Computed values

Crystal & System & Functional & Remark & Zinc 2p3/2 ionisation energy referred to the adsorbate-free surface's vacuum level after calibration against a single measured line [eV] \\
\hline
bare amorphous InGaZnO4 & surface Zn atom (bonded to H and 3 O; 0.9 Å below the adsorbate-free surface's top heavy atom) beside intact adsorbed SiHCl3, coverage 0.86 per nm² & PBEsol ΔSCF on r2SCAN+rVV10 geometries & its lab check passed, but had no case like this; one small patch, and a learned potential made the glass; partly dissociated, with a bond stretched by over 18%; its calibration, in a metal, may not carry over; at best metastable, as a reacted form is lower & 1028.28 \\